Computed values

Task: estimate the PBEsol result for Cd substituting for In in delafossite AgInO2 [R-3m] (1 in 7).
Answer: substitution energy E$_{sub}$ 2.3 eV